At the r2SCAN with a full core hole level, an O atom (neighbours Ga at 1.86 Å (which has 5 O), Zn at 1.89 Å (5 O), Zn at 1.90 Å (4 O); 3.94 Å from the defect) at an O vacancy (charge +2; the missing O was bonded to 3 In and 1 Zn; nearest metals Zn at 2.0 Å, In at 2.2 Å, In at 2.6 Å, Zn at 2.8 Å and In at 3.2 Å) in amorphous In-Ga-Zn oxide (In:Ga:Zn = 2:1:2) (1 eV broadening, energy scale calibrated to ZnO's measured peak) (remark: such values missed their lab check; a learned potential made the glass) shows an O K-edge XAS peak position (5th of 6 peaks) of 543.3 eV and an O K-edge XAS peak position (6th of 6 peaks) of 546.8 eV.